Crystal & Space group & Functional & Remark & N(E) within ~0.2 eV of E$_{F}$ [states/eV per atom] \\
\hline
Ru$_{5}$TiSi$_{4}$ & P4/mmm & r2SCAN & - & 0.221 \\
WTiSi3C5 & P3m1 & r2SCAN+D3(BJ)-ATM+SOC & doubtful: the cell's symmetry or starting geometry may have kept it from a lower structure & 0.302 \\